{"formula": "Ta4Nb5", "sg": "P-3m1", "case": "(10-10) surface, 4.0 Å film", "xc": "DFT (r2SCAN)", "electron work function [eV]": 3.94}
{"formula": "YZnSn2", "sg": "P4/nmm", "case": "(100) surface plane, 8.6 Å thick film", "xc": "rVV10", "electron work function [eV]": 4.05}